DFT results

## Li2BiAsO6 [R3], Sn substituting for As, 1 in 4
DFT-PBE results
net spin magnetisation per cell: 1 μB
maximum local spin moment: 0.100 μB

## chalcopyrite copper gallium selenide (110) surface [I4̄2d], 8.0 Å film
DFT-PBEsol results
IP: 5.2 eV